{"formula": "ordered LiTa0.5Nb0.5O3", "sg": "#146", "case": "Mn(Li) center, site 3a at 0 0 0", "xc": "r2SCAN with HSE06 band edges", "remark": "further charges may be stable", "number of singly occupied orbitals in the +4 charge state": 2, "number of singly occupied orbitals in the +3 charge state": 3, "number of singly occupied orbitals in the +2 charge state": 4, "number of singly occupied orbitals in the +1 charge state": 5}
{"formula": "Cu3TmBa2O6", "sg": "#123", "case": "(102) facet, half a plane of Tm termination above O, from the bulk band edges", "xc": "DFT-r2SCAN", "remark": "4f levels left out", "conduction band minimum below the vacuum level [eV]": 3.61}
{"formula": "cesium cobaltinitrite", "sg": "#202", "case": "(111) facet, half a plane of Cs termination above 3 O", "xc": "r2SCAN+U", "displacement of surface cesium atoms away from the middle of the slab [Å]": -0.10}
{"formula": "Sr3Ta6Si4O26", "sg": "P-62m", "case": "Ta on Si's site", "xc": "r2SCAN with HSE06 band edges", "remark": "further charges may be stable", "zero-phonon line energy E_ZPL for capture of a hole by the defect with charge 0 [eV]": 4.50, "structural relaxation energy after a defect of charge 0 captures a hole [eV]": 1.77, "mean energy of the phonons coupled to hole capture by a centre of charge 0 [meV]": 61, "HR factor S, lower limit (h⁺ capture, charge state 0)": 29.0, "classical barrier for nonradiative hole capture in charge state 0 [eV]": 1.06, "vertical emission energy for radiative hole capture by the 0 state [eV]": 2.73}
{"formula": "CdBeSe2", "sg": "Pna21", "case": "Li on Cd's site, in the growth that favours it most", "xc": "r2SCAN with HSE06 band edges", "remark": "further charges may be stable", "formation energy for EF in the middle of the band gap [eV]": -0.22}
{"formula": "Sr3Al3Ge2SbO14", "sg": "P321", "case": "Li on Sr's site, in the growth that favours it most", "xc": "r2SCAN with HSE06 band edges", "remark": "further charges may be stable", "energy of formation for net charge 0 with the electron chemical potential at the VBM [eV]": 2.28, "energy of formation for net charge -1 with the electron chemical potential at the VBM [eV]": 3.99}
{"formula": "Al2GaN3", "sg": "#9", "case": "V(N) center, site 4a at 0.37 0.41 0.12", "xc": "r2SCAN with HSE06 band edges", "(3+/2+) defect level above the top of the valence band [eV]": 0.53, "(3+/2+) defect level below the bottom of the conduction band [eV]": 4.03, "(2+/1+) defect level above the top of the valence band [eV]": 0.78, "(2+/1+) defect level below the bottom of the conduction band [eV]": 3.78, "(1+/0) defect level above the top of the valence band [eV]": 3.60, "(1+/0) defect level below the bottom of the conduction band [eV]": 0.97}
{"formula": "magnesium silicon phosphide", "sg": "#33", "case": "Si(P) center, site 4a at 0.1 0.15 0.4", "xc": "DD-RSH-CAM", "(1+/0) defect level above the top of the valence band [eV]": 0.61, "(1+/0) defect level below the bottom of the conduction band [eV]": 2.11, "(0/1-) defect level above the top of the valence band [eV]": 1.24, "(0/1-) defect level below the bottom of the conduction band [eV]": 1.48}
{"formula": "HfBi2CaO6", "sg": "#146", "case": "Tb(Ca) center", "xc": "r2SCAN with HSE06 band edges", "remark": "4f levels left out", "(1+/1-) defect level above the top of the valence band [eV]": 3.23, "(1+/1-) defect level below the bottom of the conduction band [eV]": 1.05}
{"formula": "ordered Cd0.5Zn0.5GeAs2", "sg": "#82", "case": "(100) facet, 2 As termination above CdZnGe2, from the bulk band edges", "xc": "DFT-HSE06", "conduction band minimum below the vacuum level [eV]": 4.36}
{"formula": "Bi3SbTe6", "sg": "#166", "xc": "DFT-HSE06", "calculated monolayer bandgap Eg [eV]": 1.32}
{"formula": "CdCu2Gd2", "sg": "#127", "case": "(100) facet, Gd termination above Cu", "xc": "DFT-r2SCAN", "tensile surface stress τ averaged over in-plane directions [N/m]": 1.0}
{"formula": "beta-tin monoselenide", "sg": "#63", "case": "(131) facet, Sn termination above Se", "xc": "r2SCAN+rVV10", "tensile surface stress τ averaged over in-plane directions [N/m]": -0.5}
{"formula": "TlZnCe", "sg": "#194", "case": "(10-10) facet, ZnTl termination above 2 Ce", "xc": "DFT-r2SCAN", "m_loc of the uppermost Ce sites [μB]": 1.27}
{"formula": "ordered CuAlTe1.5Se0.5", "sg": "#5", "case": "(20-1) facet, Te termination above Al, from the bulk band edges", "xc": "DFT-HSE06", "conduction band minimum below the vacuum level [eV]": 3.39}
{"formula": "CdAl4P4Se", "sg": "R3m", "case": "(11-20) surface, ending in CdAl4P4Se over CdAl4P4Se, from the bulk band edges", "xc": "DFT-HSE06", "conduction band minimum below the vacuum level [eV]": 3.76}
{"formula": "AuPS4", "sg": "#2", "case": "(101) facet, S termination above 2 S, from the bulk band edges", "xc": "r2SCAN+rVV10", "ionisation energy [eV]": 5.96}
{"formula": "FeTaP", "sg": "#62", "case": "(001) facet, Fe termination above P", "xc": "DFT-r2SCAN", "surface energy γ [J/m2]": 2.77}
{"formula": "ordered Mg0.4Zn0.6Se0.2S0.8", "sg": "#119", "case": "Se(S) center, site 4f at 0 0.5 0.05", "xc": "r2SCAN with HSE06 band edges", "number of singly occupied orbitals in the +1 charge state": 1, "number of singly occupied orbitals in the 0 charge state": 0.00}
{"formula": "Ga2ZnGeN4", "sg": "#121", "case": "Si(Ga) center, in equilibrium with the phases into which the crystal would decompose", "xc": "r2SCAN with HSE06 band edges", "formation energy for EF in the middle of the band gap [eV]": 0.06}
{"formula": "ordered Mg0.75Hg0.25O", "sg": "#65", "case": "V(Mg) center, site 4f at 0.25 0.25 0.5, in equilibrium with the phases into which the crystal would decompose", "xc": "r2SCAN with HSE06 band edges", "remark": "further charges may be stable", "formation energy for EF in the middle of the band gap [eV]": 0.25}
{"formula": "YSi3N5", "sg": "#19", "case": "Al(Si) center, site 4a at 0.04 0.96 0.04", "xc": "r2SCAN with HSE06 band edges", "remark": "further charges may be stable", "number of singly occupied orbitals in the 0 charge state": 1, "number of singly occupied orbitals in the -1 charge state": 0.00}
{"formula": "AlZn2O2N", "sg": "#36", "case": "C(O) center", "xc": "r2SCAN with HSE06 band edges", "remark": "further charges may be stable", "(4+/3+) defect level above the top of the valence band [eV]": 1.09, "(4+/3+) defect level below the bottom of the conduction band [eV]": 2.22, "(3+/0) defect level above the top of the valence band [eV]": 1.41, "(3+/0) defect level below the bottom of the conduction band [eV]": 1.90, "(0/1-) defect level above the top of the valence band [eV]": 2.26, "(0/1-) defect level below the bottom of the conduction band [eV]": 1.05}
{"formula": "La4As3", "sg": "I-43d", "case": "(100) surface, ending in half a plane of As over 2 La", "xc": "r2SCAN+rVV10", "work function Φ [eV]": 2.75}